| Formula | Space group | Case | Method | Remark | Result |
|---|---|---|---|---|---|
| non-crystalline In–Ga–Zn oxide with [In]:[Ga]:[Zn] = 3:1:2 | - | Zn atom (bonded to 4 O; 2.42 Å from the defect) at interstitial H (charge -1; as a hydroxyl; nearest metals Zn at 2.4 Å, Zn at 2.4 Å, Zn at 2.5 Å, In at 2.8 Å and In at 2.9 Å) | r2SCAN | such values missed their lab check; a learned potential made the glass; metals trap two of the electrons, and in HSE06 such forms are almost never as stable as charge +1 | ⁶⁷Zn quadrupole coupling constant (C_Q) 21.2 MHz; asymmetry ηQ of the quadrupole coupling tensor 0.43 |
| Rh | Fm-3m | free-standing 2.2 nm thick (111) film, 10 atomic layers | RPBE on rescaled r²SCAN geometries | not checked against measurements | formation energy per atom relative to the parent bulk crystal at 0 K 0.144 eV per atom; energy relative to bulk, normalised to the nominal surface area (T = 0 K) 1.79 J m-2 |
| pair of neutral Y and Nb atoms in vacuum | - | interaction energy as a fraction of the bare internuclear repulsion, lowest state identified | scalar-relativistic r²SCAN | not checked against measurements; the basis may hold a barely bound electron too tightly | φ(r = 0.35 Å) 0.100 |
| In at the coincidence interface of Cu(111) with Ti-terminated TiN(111) | - | one solute atom per 0.66 nm², matched at 4:3 surface cells, rotated by 30°, TiN strained by -2.4% and -2.4% | RPBE | not checked against measurements; an idealized interface, with no sites tried inside the TiN | minimum segregation energy over all sites, relative to a substitutional site in bulk Cu (negative if bound) -0.23 eV |
| gas-phase reaction Cr(C2Me2)(CO)5 → Cr(CO)5 + butyne | - | C2Me2: 2-butyne, butyne: 2-butyne | a collision-limit estimate on r²SCAN-D4//PBE0-D3(BJ) | not checked against measurements | upper bound on log10(k∞/s⁻¹) at 200 °C 7.0; upper bound on log10(k∞/s⁻¹) at 300 °C 9.0; upper bound on log10(k∞/s⁻¹) at 400 °C 10.4 |
| Ga-doped tetragonal (P42/nmc) Hf0.5Zr0.5O2 with Ga on 6.25% of cation sites and compensating vacancies on 1.56% of O sites | - | on a (111) polar-phase template at -1% epitaxial strain, in its own energetically favored orientation, one Hf15Zr15Ga2O63 quasirandom configuration | r²SCAN+rVV10 | this method missed its lab check; the tetragonal cell is distorted, and is tetragonal only on average | direction-averaged clamped-strain static permittivity 36.0; static ε^S33 in the film frame, fourfold axis at ~55° to the film normal 38.7; minimum principal value of the static relative permittivity tensor at fixed strain 18.9; intermediate principal value of the clamped static dielectric tensor 42.4; largest principal low-frequency dielectric constant, clamped (fixed strain) 46.7 |
| BH2 on F/Mo(110) at an F precoverage of 10.7 atoms/nm² | - | surface cell area 1.12 nm² | optB88-vdW//rev-vdW-DF2 | the same calculation in rev-vdW-DF2 missed its lab check on clean surfaces; the layer rearranges into a higher form than its reference, and a lower one may exist; the layer has a lower arrangement that the search missed | E_form using BH3 gas and H2 gas as references -2.08 eV; shift in adsorption energy vs. the clean surface (positive if weaker) 0.22 eV |
| titanium monosilicide (TiSi) | Pnma | F bound to the Si vacancy, F neighboring 3 Ti, incl. Si vacancy formation, μ_F from HF with H2 as product, μ_Si from pure Si | RPBE on rescaled r²SCAN geometries | not checked against measurements | dissolution energy neglecting zero-point vibrations 1.84 eV; solution energy including r2SCAN zero-point energy 1.79 eV |
| [Mn(OH)3(H2O)3] in aqueous solution | - | octahedral environment, total spin 2 | B3LYP-D4/C-PCM with no outer waters | - | shortest Mn–O(hydroxo) bond distance 1.875 Å; longest Mn–O(hydroxo) distance 1.882 Å; min. Mn–water bond length 2.109 Å; longest Mn–O(aqua) distance 2.381 Å |
| m-zirconium dioxide | - | lithium interstitial defect (Li(i)), each chemical potential set to the energy per atom of the pure element | r²SCAN with HSE06 band edges | a lower state may be missing; not checked against measurements | defect formation enthalpy with the Fermi energy at midgap -1.26 eV; thermodynamically stable charge state at EF = E_VBM + Eg/2 1 e |
| elementary step SiFI2* → SiFI* + I* on the Si-terminated (011) surface of MnP-type RhSi (axes b < a < c) | - | - | rev-vdW-DF2 | this method missed its lab check; no saddle was found on the path | proposed-path barrier height above the adsorbed initial state 0.00 eV |
| diamond-cubic Ge | Fd-3m | C on Ge's site, at the measured lattice, charge 0, Td symmetry, local vibrational mode: the only one, 3-fold degenerate | r2SCAN | - | vibrational frequency in the harmonic approximation 508 cm⁻¹; vibrational wavenumber in the harmonic approximation using a cell with 64 sites and a single k point 519 cm⁻¹; harmonic wavenumber ν̃ with the defect's carbon-12 atom replaced by carbon-13 489 cm⁻¹ |
| the reaction SiF* + H* → HF* + Si* on Si-terminated CoSi2(111) | - | - | harmonic transition-state theory on RPBE//rev-vdW-DF2 | - | log10 of the forward rate coefficient in s⁻¹ per surface site at 200 °C, for unit coverages of the reactants -10.3; log10 of the forward rate coefficient in s⁻¹ per surface site at 300 °C, for unit coverages of the reactants -6.1; log10 of the forward rate coefficient in s⁻¹ per surface site at 400 °C, for unit coverages of the reactants -3.2; log10 of the reverse rate constant in s⁻¹ at 300 °C, per site at unit coverages 5.4 |
| nickel (Ni) | Fm-3m | boron interstitial defect (B(i)), minimum-energy geometry along the jump path | PBEsol | - | local moment of the impurity atom 0.0 Bohr magnetons; defect-induced magnetic moment change ΔM -2.5 Bohr magnetons |
| gas-phase DEA reaction HCS + e⁻ → CS⁻ + H | - | - | CCSD(T)//ωB97X-D3(BJ) | not checked against measurements | 0 K thermochemical threshold energy 2.07 eV |
| Si(110) with a monolayer of H (one on each outermost Si atom) | - | etch step (*Si)(*SiH)2Si(OH) + H2O(g) → (*SiH)2Si(OH)2 + *SiH (H2O breaking the Si-Si back bond), 1.25 nm² surface cell | HSE06-D3(BJ)//r²SCAN+rVV10 with a CCSD(T) cluster correction | r2SCAN+rVV10 missed its lab check on barriers | E(TS) − E(adsorbed reactants) 1.59 eV; relative TS energy (separated reactants = 0) 1.26 eV; reverse barrier height 1.72 eV |
| the aqueous reaction H2O2 + SiH(OH)2(GeH3) → H2O + SiH(OH)2(OGeH3) | - | undissociated molecules at 1 mol/L in pure water, no explicit solvent | ωB97M-V/SMD//B3LYP-D4 | checked against only a few measurements | reaction Gibbs energy ΔrG at 25 °C -474.8 kJ mol⁻¹; change in electronic energy on reaction -488.8 kJ mol⁻¹ |
| antiparallel SnSe2 homobilayer with the stacking sequence AbC AcB | - | compressive normal stress of 8 GPa across the layers, letters run bottom to top, capital letters denote anions | r²SCAN+rVV10 | not checked against measurements | interlayer distance between facing atomic planes 2.410 Å; out-of-plane potential difference (top minus bottom, in vacuum) 80.2 mV; in-plane rigid-layer mode frequency 35.1 cm⁻¹; wavenumber of the rigid-layer breathing mode 57.9 cm⁻¹; mean on-site electrostatic potential of the top layer with respect to that of the bottom layer 82.4 mV; interlayer charge transfer (electrons moved from the lower to the upper layer) -3.25 ×10¹² cm⁻² |
| GeH3-SnH3 + H2O2 reaction in water (Ge–Sn bond oxidation, cluster model of GeSn) | - | etchant conc. 1 M, single-step oxidation, 3 added explicit H₂O | ωB97M-V/SMD//B3LYP-D4 | this method missed its lab check | effective activation Gibbs energy at 25 °C (maximum rise above the lowest preceding minimum, reactants included) 157.9 kJ mol⁻¹; common logarithm of the transition-state theory (TST) rate per bond per second in 1 molar etchant at 25 °C -14.9; log k2 (Eyring, per bond, k2 in M⁻¹ s⁻¹, 25 °C, infinite dilution) -14.9 |
| pair of neutral Ca and Ta atoms in vacuum | - | lowest-energy electronic solution found, vs. two non-interacting atoms | scalar-relativistic ωB97M-V | not checked against measurements; lacks spin-orbit coupling, which matters here | pair interaction energy at an interatomic distance of 1 Å 142.8 eV; pair interaction energy at an interatomic distance of 1.1 Å 92.34 eV; pair interaction energy at an interatomic distance of 1.2 Å 60.77 eV; pair interaction energy at an interatomic distance of 1.3 Å 40.28 eV; pair interaction energy at an interatomic distance of 1.4 Å 26.62 eV; pair interaction energy at an interatomic distance of 1.5 Å 17.59 eV |
| MeCHO adsorbed on β-Si3N4(0001) with 6.0 NH2 and 6.0 NH per nm² | - | coverage 0.67 per nm², reacted: C2H6NO (with NH2 from the surface, on Si) | HSE06-D3//r²SCAN+rVV10 | not checked against measurements; other products may be lower | reactive chemisorption energy, gas-phase reference (negative = exothermic) -1.18 eV |
| a-InGaZnO4 | - | O atom (of a hydroxyl; neighbours Zn at 2.04 Å (which has 4 O), In at 2.29 Å (6 O), In at 2.45 Å (6 O); H at 0.986 Å; 0.99 Å from the defect) at interstitial H (charge -1; as a hydroxyl; nearest metals Zn at 2.4 Å, Ga at 2.7 Å, In at 2.8 Å, In at 2.9 Å and Zn at 3.3 Å) | HSE06 on r²SCAN geometries | such values missed their lab check; a learned potential made the glass; metals trap two of the electrons, and in HSE06 such forms are almost never as stable as charge +1; includes a lasting rearrangement of the glass; the sign means little, as η is near 1 | ¹⁷O quadrupolar coupling constant C_Q 4.62 MHz; asymmetry ηQ of the quadrupole coupling tensor 0.92 |
| zinc blende Ga0.75Sc0.25N with La on 12.5% of the cation sites | - | stress-free, one quasi-random Ga30Sc12La6N48 cell | r²SCAN+rVV10 | the same calculation in HSE06 missed its lab check | computed energy gap (counting any defect levels) 2.0 eV |
| AlN(10-10), with one OH on each top Al and one H on each top N, after adsorbing 1.1 HF per nm² | - | removal of one surface atom as NH3(g), 0.93 nm² surface cell | rev-vdW-DF2//r²SCAN+rVV10 | not checked against measurements; a rebuilt layer, which a real surface needn't reach; an upper bound; the starting surface has a lower form | energy required for removal at the least strongly held site found, any ligands being taken from the surface 0.53 eV |
| bare Au(111) surface | - | ordered monolayer of the alkyne C20H38 (R-C≡CH → RCC* + ½ H2, R = octadecyl), coverage 3.92 molecules nm⁻², 2 per surface cell | rev-vdW-DF2 | not checked against measurements; without the herringbone reconstruction | grafting energy per molecule from the vapour onto the ungrafted surface (favourable when negative) -1.26 eV; SAM formation energy per area vs the unfunctionalized surface and gas-phase precursor (favorable when negative) -4.9 eV/nm²; Φ_bare 5.49 eV |
| pair of neutral Co and Rh atoms in vacuum | - | head-on impact, CM-frame energies, lowest electronic state obtained | scalar-relativistic Hartree-Fock | not checked against measurements | internuclear separation at closest approach for E = 3000 eV 0.4282 Å |
| calcium monosilicide (CaSi) | Cmcm | calcium self-interstitial (Ca(i)) | r2SCAN | not checked against measurements; uses lower magnetic states in which it wasn't relaxed | activation volume for migration along the a axis 8.8 Å3; harmonic transition state theory (hTST) attempt frequency for jumps along a 2.0 THz; absolute value of the saddle-point imaginary phonon frequency for diffusion along a 2.8 THz |
| amorphous In-Ga-Zn oxide (In:Ga:Zn = 4:2:3) | - | O atom (bonded to 1 In, 1 Ga and 1 Zn; 3.61 Å from the defect) at interstitial H (charge +1; as a hydroxyl; nearest metals Ga at 2.3 Å, Zn at 2.4 Å, Ga at 2.8 Å, In at 3.1 Å and Zn at 3.2 Å) | r2SCAN | not checked against measurements; a learned potential made the glass; without the cell's charged background, about 0.2 eV higher per unit of positive charge; with the core hole its sign may differ | initial-state oxygen 1s core-electron binding energy minus its mean value in the film without defects -0.08 eV; O 1s binding energy shift in the initial-state approximation, relative to the same atom without the defect 0.01 eV |
| the reaction CH2CC* → CHCC* + H* on Ni-terminated δ-Ni2Si(100) (axes b < a < c) | - | - | RPBE//rev-vdW-DF2 | - | forward activation barrier from the adsorbed reactant 0.92 eV |
| bare Co(0001) | - | C atom (in C3H7ClSi; bonded to 2 H, C and Si) of reacted Si(nPr)Cl3 (split into C3H7ClSi (on Co) and 2 × Cl (on Co)), coverage 1.19 per nm² | r²SCAN on r²SCAN+rVV10 geometries | other products may be lower | net Bader charge of the carbon atom in the ground state -0.72 e; q_Bader(C) with the core hole (hole charge included) -1.35 e; increase in the adsorbate's Bader electron population with the core hole (an overestimate of the charge transfer) 0.85 |
| gaseous Mn(CO)4 | - | name: tetracarbonylmanganese | r²SCAN-D4//ωB97X-D3(BJ) | a ground state's spin is unsure | quartet–doublet electronic energy gap (EQ − ED) 0.32 eV |
| WAl5 | P6_322 | (10-12) surface, outer planes as cut: Al2/Al2/Al2/AlW at depths of 0.0/0.5/1.0/1.5 Å | RPBE//rev-vdW-DF2 | not checked against measurements | surface energy γ (at mid-range chemical potentials) 1.5 J m-2 |